r²SCAN on r²SCAN+rVV10 geometries run on amorphous-phase SiO2, reaction Si-O + H2S → Si-SH + H-O of one molecule with one Si-O bond, single 1.63 Å bond picked for low TS energy, attacked Si 4-fold coordinated by O, leaving O 2-fold coordinated by Si, bond angle at that O 117° (remark: barely checked against measurements; a learned potential made the glass; probably about 0.2 eV too low, to judge by coupled cluster on molecules) finished: transition-state energy (relative to the free gas and the empty glass) = 1.44 eV, activation barrier (from the molecule's lowest state beside the bond) = 1.37 eV
optB88-vdW//r²SCAN+rVV10 run on bare Ru(0001) slab, reaction [C2H3O2]* + AlMe3 → Me* + [C2H3O2]AlMe2* (AlMe3 = trimethylaluminium) at a full inhibitor layer of acetic acid (bound by AcOH → C2H3O2* + ½ H2; 7.6 per nm²), less one molecule per cell,, in-plane cell area 1.57 nm² (remark: not checked against measurements; a higher saddle may lie on the way; an unconfirmed saddle) finished: transition-state energy (relative to the separated reactants) = 0.10 eV, activation barrier (from the adsorbed state) = 0.85 eV
optB88-vdW//r²SCAN+rVV10 run on a-Al2O3 with an OH site density of 7.2 sites/nm², reaction [C8H17S]* + MoO2Cl2 → Cl* + [C8H17S]MoO2Cl at a full inhibitor layer of 1-octanethiol (bound by OctSH + OH* → C8H17S* + H2O; 4.5 per nm²), in-plane cell area 1.11 nm² (remark: not checked against measurements; one patch of a glass that a learned potential made; the slab has a lower form; the top may be a constrained point on the way into the layer) finished: transition-state energy (relative to the separated reactants) = -0.17 eV
rev-vdW-DF2//r²SCAN+rVV10 run on bare Cu(111) slab, reaction HfCp(NMe2)3 → C11H22HfN3* + H* (by C-H scission; HfCp(NMe2)3 = (cyclopentadienyl)tris(dimethylamido)hafnium) at a full inhibitor layer of pyridine (bound by pyridine → C5H4N* + ½ H2; 4.7 per nm²), less one molecule per cell,, in-plane cell area 1.48 nm² (remark: not checked against measurements) finished: transition-state energy (relative to the separated reactants) = 0.89 eV, activation barrier (from the adsorbed state) = 1.62 eV, shift of the transition-state energy by the inhibitor (inhibited less uninhibited surface, each at its best site) = 1.23 eV
r²SCAN+rVV10 run on amorphous Si3N4, surface groups: 4.3 NH2/nm² + 4.3 NH/nm², reaction N-H* + Mo(NMe2)4 → N-Mo(NMe2)3* + HNMe2 (Mo(NMe2)4 = tetrakis(dimethylamido)molybdenum) at a full inhibitor layer of acetic acid (bound by AcOH + NH2* → C2H3O2* + NH3; 4.3 per nm²), in-plane cell area 1.16 nm² (remark: not checked against measurements; its edge-sharing tetrahedra may be unusually reactive; one patch of a glass that a learned potential made; the slab has a lower form) finished: transition-state energy (relative to the separated reactants) = 1.17 eV, activation barrier (from the adsorbed state) = 1.86 eV, shift of the transition-state energy by the inhibitor (inhibited less uninhibited surface, each at its best site) = 1.29 eV
optB88-vdW//r²SCAN+rVV10 run on bare W(110) slab, reaction [C2H5O]* + Hf(NEtMe)4 → NEtMe* + [C2H5O]Hf(NEtMe)3 (Hf(NEtMe)4 = tetrakis(ethylmethylamido)hafnium) at a full inhibitor layer of ethanol (bound by EtOH → C2H5O* + ½ H2; 6.7 per nm²), in-plane cell area 1.48 nm² (remark: not checked against measurements; a structure isn't fully relaxed; an inhibitor lifts off the surface, over an unknown barrier; from a constrained structure, not a true saddle) finished: transition-state energy (relative to the separated reactants) = 4.01 eV, activation barrier (from the adsorbed state) = 5.01 eV
rev-vdW-DF2//r²SCAN+rVV10 run on a-HfO2 with an OH site density of 6.7 sites/nm², reaction O-H* + Hf(MeCp)2Me2 → O-Hf(MeCp)Me2* + MeCpH (Hf(MeCp)2Me2 = dimethylbis(methylcyclopentadienyl)hafnium) at a full inhibitor layer of butanethiol (bound by BuSH + OH* → C4H9S* + H2O; 3.3 per nm²), in-plane cell area 1.19 nm² (remark: not checked against measurements; a higher saddle may lie on the way; a surface atom is drawn up, over an unknown barrier; an unconfirmed saddle; one patch of a glass that a learned potential made) finished: transition-state energy (relative to the separated reactants) = 2.28 eV, activation barrier (from the adsorbed state) = 3.01 eV, shift of the transition-state energy by the inhibitor (inhibited less uninhibited surface, each at its best site) = 2.15 eV
rev-vdW-DF2//r²SCAN+rVV10 run on bare TiN(100) surface, reaction [C5H4N]* + MoO2Cl2 → Cl* + [C5H4N]MoO2Cl* at a full inhibitor layer of pyridine (bound by pyridine → C5H4N* + ½ H2; 4.5 per nm²), in-plane cell area 1.78 nm² (remark: not checked against measurements; from a constrained structure, not a true saddle; the top may be a constrained point on the way into the layer) finished: transition-state energy (relative to the separated reactants) = 1.35 eV